Calculated properties

MnPd$_8$ (I4/mmm) by PET-OMat-S (machine-learned potential) → elastic stiffness c44 76.63 GPa, Hill-averaged Poisson ratio 0.340, aggregate compressional wave velocity V$_P$ 4.318 km s⁻¹, aggregate shear-wave velocity V$_S$ 2.126 km s⁻¹, θ$_D$ from elastic constants 287.1 K
Ta3Ti3In2 (I4mm) by MACE-MPA-0 (machine-learned potential) → elastic stiffness c44 83.66 GPa, Hill-averaged Poisson ratio 0.348, aggregate compressional wave velocity V$_P$ 4.323 km s⁻¹, aggregate shear-wave velocity V$_S$ 2.089 km s⁻¹, θ$_D$ from elastic constants 264.5 K
Ru2RhCo4Ni (P4/mmm) by DFT-r2SCAN (remark: doubtful) → elastic stiffness c44 142.2 GPa, M$_{orb}$ for the most magnetic atomic species 0.095 μ_B, Hill-averaged Poisson ratio 0.321, aggregate compressional wave velocity V$_P$ 5.574 km s⁻¹, aggregate shear-wave velocity V$_S$ 2.861 km s⁻¹, θ$_D$ from elastic constants 413.1 K
Hf$_5$Ag$_3$ (P4/mmm) by PET-OMat-S (machine-learned potential) → elastic stiffness c44 60.41 GPa, Hill-averaged Poisson ratio 0.315, aggregate compressional wave velocity V$_P$ 3.706 km s⁻¹, aggregate shear-wave velocity V$_S$ 1.925 km s⁻¹, θ$_D$ from elastic constants 234.5 K